K2FeP2O7 (space group P-42_1m, #113)
functional: r2SCAN+U
maximum spin moment within an atomic sphere: 3.38 Bohr magnetons
average spin splitting within 1 eV below the valence band maximum: 0.000 eV
mean spin-splitting energy over the first 1 eV of the unoccupied bands: 0.00 eV
min E(other magnetic orders) − min E(altermagnetic orders): 0.0 meV per magnetic atom

Ba3Ti2O7 (space group Fmm2)
functional: r2SCAN
B/G: 1.93
compressional wave velocity: 5.36 km s⁻¹
v_t: 2.97 km s⁻¹
average speed of sound: 3.31 km s⁻¹
Debye temperature (Θ_D): 405 K
minimum lattice contribution to the thermal conductivity: 1.1 W m⁻¹ K⁻¹

Lu5Rh4Ge10 (space group P4/mbm, #127)
functional: r2SCAN
average volume per atom: 18.4 Å³/atom

La2Pd3ZnAl4 (space group P-4m2, #115)
functional: r2SCAN
La 5d PDOS per atom integrated over occupied states: 2.2
normalized first moment of the occupied La 5d projected density of states about E_F: -2.16 eV
La 4f PDOS per atom integrated over occupied states: 0.1
normalized first moment of the occupied La 4f projected density of states about E_F: -1.68 eV
Pd 4d PDOS per atom integrated over occupied states: 9.3
normalized first moment of the occupied Pd 4d projected density of states about E_F: -3.57 eV

Co3PdPt12 (space group P4/mmm, #123)
functional: r2SCAN
local magnetic moment on Pd: 0.10 Bohr magnetons

FeCu5 (space group C2/m)
functional: r2SCAN
Fe-site V_zz: -3.00 ×10²¹ V/m²
iron electric field gradient (EFG) asymmetry parameter: 0.03

RhZnGa (space group C2/m, #12)
functional: r2SCAN
optical absorption per unit volume of a small spherical particle in water between 400 and 700 nm: 17 μm²/μm³
optical absorption per unit volume of a small spherical particle in water between 700 and 1350 nm: 6.2 μm²/μm³

Pa3PuN7 (space group Cmcm, #63)
functional: r2SCAN
calculated smallest valence-to-conduction band separation at the same k-point: 0.56 eV
calculated band gap with SOC: 0.50 eV